r2SCAN predicts that ZnAl₂Ir₂O₇ (space group R3m, No. 160) has a bulk modulus K of 236 GPa.

PBE predicts that the (101̄0) face of C14 CeOs₂ (space group P6₃/mmc, No. 194) has a γ_surf of 2.01 J m⁻².

PBE predicts that Pt₃In₈ (space group Cmmm, No. 65) has a theoretical energy band gap of 0.00 eV.

r2SCAN predicts that the (100) surface of CaNiSi2 (space group Cmcm) (no spin) has a workfunction of 3.62 eV.